- CsRbMgGeTe<sub>4</sub> (space group C2): r2SCAN+rVV10 change of the mean refractive index with pressure 121.10 10⁻³ per GPa, largest stress-optic coefficient 111.76 per TPa, largest acousto-optic figure of merit for longitudinal sound 581.22 10⁻¹⁵ s³/kg, largest Brillouin figure n⁷p²/ρv 5140 10⁻⁹ m² s/kg
- CsGaTe2 (space group C2/c): r2SCAN+rVV10 change of the mean refractive index with pressure 113.38 10⁻³ per GPa, largest stress-optic coefficient 80.18 per TPa, largest acousto-optic figure of merit for longitudinal sound 552.40 10⁻¹⁵ s³/kg, largest Brillouin figure n⁷p²/ρv 3005.9 10⁻⁹ m² s/kg